- silicon dangling bond with two Si neighbors and one O neighbor, near the interface between Si(001) and HfO2, 0.6 Å into the Si from interface 2, the lower (001) face of Si against HfO2, total charge 0, reaction: among the atoms of Si-F + H2O, a step that breaks Si-F, Hf-O, O-Hf, Hf-O and O-H and forms Si-O, O-Hf, O-H, Hf-F and Hf-O: r²SCAN + transition-state theory with a kT/h prefactor (remark: one path at one site in one model; a more direct path may be much lower; an end point may not be fully relaxed; not checked against measurements) log10(kf/s⁻¹) with zero-point energy correction at 125 °C -10.2, log10(kf/s⁻¹) with zero-point energy correction at 400 °C -0.5